Simulation summary

PtPdGeSi in P2_1/m, (010) surface, 3.6 Å slab by PET-MAD-S 1.6 (machine-learned potential) => E_surf 1.0 J/m^2